Simulation summary

* CrFeNi2 (P4/mmm): r²SCAN bare Drude plasma energy 3.36 eV, lowest of the three principal unscreened plasma energies 3.27 eV, position of the lowest plasmon resonance 11.52 eV, plasmonic quality factor −ε_1/ε_2 at 633 nm 0.11, solar absorptivity of the opaque material 35 %, visible transmittance T_vis at a film thickness of 10 nm 10 %
* WMoCo2P4 (P-6m2): r²SCAN bare Drude plasma energy 4.23 eV, lowest of the three principal unscreened plasma energies 4.11 eV, position of the lowest plasmon resonance 22.16 eV, solar absorptivity of the opaque material 49 %, visible transmittance T_vis at a film thickness of 10 nm 27 %, hyperbolic bandwidth 0.00 eV
* Cu2In2Sn (C2/c): r²SCAN bare Drude plasma energy 5.67 eV, lowest of the three principal unscreened plasma energies 4.97 eV, position of the lowest plasmon resonance 12.22 eV, plasmonic quality factor −ε_1/ε_2 at 633 nm 0.95, solar absorptivity of the opaque material 22 %, visible transmittance T_vis at a film thickness of 10 nm 14 %
* Y3GaN2 (P63/mmc): r²SCAN bare Drude plasma energy 3.70 eV, lowest of the three principal unscreened plasma energies 1.24 eV, position of the lowest plasmon resonance 13.00 eV, plasmonic quality factor −ε_1/ε_2 at 633 nm 0.30, solar absorptivity of the opaque material 53 %, visible transmittance T_vis at a film thickness of 10 nm 49 %